In5AlAs6 in Pm was studied in LDA (remark: doubtful: it includes the strain energy of another functional's geometry), where its formation energy per atom equals -0.24 eV per atom.
Within HSE06, Nb7Ti in I4/mmm is found to have a formation energy per atom of 0.03 eV per atom.
ordered MgSnTe0.25S0.25Se1.5 in Cm, no. 8 was studied in PBEsol, where its formation energy per atom equals -0.76 eV per atom.
SnTiSe4 in C2, no. 5 was studied in r2SCAN+D3(BJ), where its formation energy per atom equals -0.81 eV per atom.
Pd4Cd3Ag2 in Immm, no. 71 was studied in PET-MAD-S 1.6 (machine-learned potential), where its formation energy per atom equals -0.28 eV per atom.
Within BEEF-vdW, ordered Hf2.5Ti1.5Mo3 in Pm, no. 6 (remark: doubtful: it includes the strain energy of another functional's geometry) is found to have a formation energy per atom of 0.05 eV per atom.
Ti2PtAl3 in Cmmm, no. 65 was studied in r²SCAN, where its formation energy per atom equals -0.73 eV per atom.
Pt3Cu7 in Cm, no. 8 was studied in HSE06 (remark: doubtful: it includes the strain energy of another functional's geometry), where its formation energy per atom equals -0.11 eV per atom.
Co5Cu4 in I4/mmm, no. 139 was studied in rSCAN (remark: doubtful: it includes the strain energy of another functional's geometry), where its formation energy per atom equals 0.10 eV per atom.
MgY2O4 in Cmce, no. 64 was studied in MS1, where its formation energy per atom equals -3.35 eV per atom.
RhPdNi2Ge2 in P4mm, no. 99 was studied in PET-OMat-S (machine-learned potential), where its formation energy per atom equals -0.44 eV per atom.
Within rVV10, Mo2ReS4Se2 in P3m1, no. 156 is found to have a formation energy per atom of -0.64 eV per atom.
HfZr4MoSi4 in P4/m, no. 83 was studied in MACE-MPA-0 (machine-learned potential), where its formation energy per atom equals -0.83 eV per atom.
Within r²SCAN, SrPbSSe in R3m, no. 160 is found to have a formation energy per atom of -1.53 eV per atom.
NbPt in Pm-3m, no. 221 was studied in RPA@PBEsol (remark: doubtful: it includes the strain energy of another functional's geometry), where its formation energy per atom equals -0.32 eV per atom.
Within mBEEF, Sr2ZrO2Se2 in I4/mmm is found to have a formation energy per atom of -2.77 eV per atom.